1. non-crystalline In–Ga–Zn oxide with [In]:[Ga]:[Zn] = 1:4:1, Ga atom (bonded to 4 O; to 5 O without the defect; 2.39 Å from the defect) at an O vacancy holding two H (charge +2; as one H on metal and a hydroxyl; the missing O was bonded to 3 Ga and 1 Zn; nearest metals Ga at 1.8 Å, Ga at 2.0 Å, Ga at 2.4 Å, Zn at 2.7 Å and Ga at 3.5 Å): LAK on r2SCAN geometries (remark: such values missed their lab check; a learned potential made the glass) ⁷¹Ga quadrupole coupling constant (C_Q) 11.3 MHz
2. amorphous Ga-Zn mixed oxide with a molar Ga-to-Zn ratio of 2:1, Ga atom (bonded to 4 O; 3.27 Å from the defect) at an O vacancy (charge +2; the missing O was bonded to 3 Ga; nearest metals Ga at 1.7 Å, Ga at 1.9 Å, Ga at 2.5 Å, Ga at 3.3 Å and Zn at 3.3 Å): HSE06 on r2SCAN geometries (remark: such values missed their lab check; a learned potential made the glass; includes a lasting rearrangement of the glass) ⁷¹Ga quadrupole coupling constant (C_Q) 21.4 MHz